Computed values

r²SCAN shifted to the HSE06 gap predicts that CuGa2O(SeO3)3 (Pmna) has a refractive index along the a axis at 589 nm of 1.93, a refractive index n along [010] at λ = 589 nm of 1.82 and a refractive index along the c axis at 589 nm of 1.81.
r²SCAN+rVV10 shifted to the HSE06 gap predicts that copper fluoroborate (C2/m) has a refractive index n along [010] at λ = 589 nm of 1.36, a n(589 nm) at 37° from the a axis of 1.39 and a refractive index n for 589 nm light polarised at 51° to the c axis of 1.42.